According to r2SCAN, the (011) surface of WPt in Pmma has a surface energy of 2.68 J/m2.
According to r2SCAN, a Mg4Pt3H5(211) slab in I4mm has a surface energy of 1.00 J/m2.
According to r2SCAN, the (-112) surface of Hf3TiO8 in P-1 has a surface energy of 1.12 J/m2.
According to r2SCAN, a CuGaSi2P4(103) slab in I-4 (remark: may be polar) has a surface energy of 1.11 J/m2.
According to r2SCAN, a Ba4Pb3Ti4Nb4O24(01-12) slab in P-3m1 has a surface energy of 1.03 J/m2.
According to r2SCAN, a ZrTi3N3(101) slab in C2/m has a surface energy of 1.92 J/m2.
At the r2SCAN level, the (110) surface of Cu11Zn3GeS15 in Cm shows a surface energy of 0.58 J/m2.
At the r2SCAN+U level, the (100) surface of Sr3CaMn2O8 in P4mm (remark: may be polar) shows a surface energy of 1.30 J/m2.
At the r2SCAN level, a cubic SrGeO3(110) slab shows a surface energy of 1.28 J/m2.
At the r2SCAN level, a Hf3CN(013) slab in Fddd shows a surface energy of 1.97 J/m2.
At the r2SCAN+U level, a K5CuO4(10-4) slab in P-1 (remark: perhaps lowered by a distortion) shows a surface energy of 0.35 J/m2.
According to r2SCAN+rVV10, an AgHgCdInS4(110) slab in Pc has a surface energy of 0.40 J/m2.